Computed values

crystal, case, functional, remark, average number of cation neighbors of N, average bond length around nitrogen [angstrom], ⟨q_Bader⟩ of N [e], shortest distance from O vacancy to N [Å], d_min(N–N) [angstrom], average change in the vectors between bonded atoms far from any dopant [angstrom]
unsupported 6-cation-layer (010) slab cleaved from ferroelectric o-HfO2 (Pca21), "polar axis c, 2×1 cell, bare, doped with 2 N for O and 1 O vacancy per 53 Å² cell, dopants in the outermost cation layer at the face with the higher vacuum level before doping", r2SCAN+rVV10, not checked against measurements, 4, 2.145, -1.74, 1.93, 5.43, 0.03